Simulation summary

Compound & Symmetry & Case & Theory & Result \\
\hline
Sr2BiI & R-3m & - & HSE06 hybrid DFT & calculated band gap 1.56 eV \\
orthorhombic Rb₂Te₂ & Pbam & - & r2SCAN+rVV10 with independent particles and HSE06's gap & spread of the onset of absorption between polarisations 1.09 eV; electronic permittivity by independent particles 5.66; limiting solar efficiency of a film 500 nm thick 13.5 %; absorption coefficient at 589 nm 0.19 per μm \\
Cs5Rb4AuO & Cmcm & - & r2SCAN meta-GGA & volume 74.5 Å³/atom \\
tetragonal ScTiN₂ & I4₁/amd & (100) facet & GGA-PBEsol & surface energy 1.40 J/m2 \\
Se2S & C2 & temperature: 600, bands: hse06, carriers: holes, doping: 19 & AMSET without the carriers' screening of phonons (r2SCAN's bands fitted to HSE06's, with spin-orbit coupling) & rate at which polar phonons scatter holes in the pure crystal at 600 K 39.4 per ps; Seebeck coefficient with 10¹⁹ holes per cm³ at 600 K by AMSET 501 μV/K \\
orthorhombic Cu₂Si₃B₂S₁₀ & C222 & bands: hse06, direction: fastest, kelvin: 300, field: 20, length: 50 & ensemble Monte Carlo (on r2SCAN's valleys corrected by HSE06) & maximum drift velocity of electrons 0.71 10⁷ cm/s; field at which electrons reach 90% of their maximum velocity 78 kV/cm; fall of the electrons' velocity between the field of its maximum and twice that field 10 %; drift velocity of electrons at 20 kV/cm 0.29 10⁷ cm/s; mean energy of electrons at 20 kV/cm 0.051 eV; mean velocity of electrons over their first 50 nm at 20 kV/cm 0.27 10⁷ cm/s \\
trigonal W₂SiS₆ & P-3m1 & - & optB86b-vdW & density 6.01 g/cm³; energy above competing phases 27 meV/atom \\
rhombohedral YGaO₃ & R-3 & temperature: 300, mass of: Ga, mass: 50.9 & Boltzmann equation in PET-MAD, on a structure that the potential relaxed and DFT didn't, with Ga's mass set to 50.9 & share of the lattice thermal conductivity that is tunnelling between modes at 300 K by the Boltzmann equation in a learned potential, with one element's mass changed 10.47 %; share of the heat-carrying phonons' scattering that is by four-phonon collisions at 300 K by the Boltzmann equation in a learned potential, with one element's mass changed 4.3 %; free path beyond which half of the heat is carried at 300 K by the Boltzmann equation in a learned potential, with one element's mass changed 34.4 nm; lattice thermal conductivity along a at 300 K by the Boltzmann equation in a learned potential, with one element's mass changed 5.82 W/(m K); lattice thermal conductivity along b at 300 K by the Boltzmann equation in a learned potential, with one element's mass changed 5.82 W/(m K); lattice thermal conductivity along c at 300 K by the Boltzmann equation in a learned potential, with one element's mass changed 5.62 W/(m K) \\